Computed values

formula	system	functional	remark	reaction entropy at 298 K and 1 bar [J/(mol K)]	zero-point contribution to the reaction enthalpy [kJ/mol]
gas-phase protolysis Ru(C2H5)Cp(CO)2 + HCOOH → Ru(HCOO)Cp(CO)2 + C2H6	-	ωB97X-D3(BJ)	-	-20.4	-2.6
the gas-phase ligand exchange Ir(acac)(CO)2 + Al(C2H5)3 → Ir(C2H5)(CO)2 + Al(C2H5)2(acac)	acac: acetylacetonate	ωB97X-D3(BJ)	-	-8.2	-0.4
the gas-phase insertion SiH2Cl2 + SiF2 → SiHCl2SiHF2	-	ωB97X-D3(BJ)	-	-157.0	6.9
TaCl5 + Al(C2H5)3 → Ta(C2H5)Cl4 + Al(C2H5)2Cl (gas-phase ligand exchange)	-	ωB97X-D3(BJ)	-	11.3	3.6
gas-phase ligand exchange Ir(acac)(CO)2 + SiH3N(CH3)2 → Ir(N(CH3)2)(CO)2 + SiH3OC(CH3)(CHC(CH3)(O))	acac: acetylacetonate	ωB97X-D3(BJ)	-	12.2	-0.2
RhF6 + AlH3 → RhHF5 + AlH2F (gas-phase ligand exchange)	-	ωB97X-D3(BJ)	a species has a lower, rearranged form	55.1	3.0
gas-phase ligand exchange Ir(acac)(CO)2 + AlCl3 → IrCl(CO)2 + Al(acac)Cl2	acac: acetylacetonate	ωB97X-D3(BJ)	-	25.1	-0.8
gas-phase reaction Si(CH3)3(N(CH3)2) + Si(OH)(NH2)3 → Si(CH3)3(OSi(NH2)3) + HN(CH3)2	second reactant: a molecular model of a silanol on nitride; surface modeled: silicon nitride	ωB97X-D3(BJ)	-	-12.6	3.6
gas-phase reaction Si(CH3)3(N(CH3)2) + Si(OH)(OSiH3)3 → Si(OH)(CH3)3 + Si(OSiH3)3(N(CH3)2)	second reactant: a molecular model of a lone silanol; surface modeled: silica	ωB97X-D3(BJ)	-	-6.2	0.1
gas-phase reaction HfCl4 + Si(OH)(CH3)(OSiH3)2 → Hf(OSi(CH3)(OSiH3)2)Cl3 + HCl	second reactant: a molecular model of a silanol beside a methyl; surface modeled: a low-k organosilicate	ωB97X-D3(BJ)	-	-46.3	-7.1
homogeneous gas reaction in which Ru(CO)4 oxidatively adds HI to afford RuHI(CO)4	-	ωB97X-D3(BJ)	-	-153.6	12.8
NbI5 + Al(CH3)3 → Nb(CH3)I4 + Al(CH3)2I (gas-phase ligand exchange)	-	ωB97X-D3(BJ)	-	13.8	3.8